First-principles data

Within DFT (r2SCAN), Ca1 O9 Zr4 (C2/m) is found to have a calculated density of 5.24 g/cm^3, a decomposition energy ΔEd (compound minus competing phases) of 102 meV per atom and a cohesive energy of 7.19 eV atom⁻¹.

Within the study of a defect in DD-RSH-CAM (with r2SCAN's lattice and size correction), interstitial H in CaInI3 (Pnma) is found to have a DD-RSH-CAM donor transition level below the conduction band minimum of 2.49 eV, a defect acceptor level above the VBM (DD-RSH-CAM) of 1.79 eV, a DD-RSH-CAM depth of the defect's deepest level from the nearer band edge of 1.79 eV and a DD-RSH-CAM defect formation energy of the +1 hydrogen interstitial at the valence band edge (relative to gaseous H2) of 0.46 eV.

Co1 Sc1 Si1 (Pnma) was studied in DFT (r2SCAN), where its V/N equals 14.5 Å^3/atom.

Within the study of doping limits (r2SCAN, against HSE06's band edges), KSrSiTe3 (C2/m) is found to have a p-type Fermi-level pinning energy above the valence-band maximum of 1.01 eV, an n-type pinning energy below the CBM of 1.05 eV and a lower of the n-type and p-type doping limits of 1.01 eV.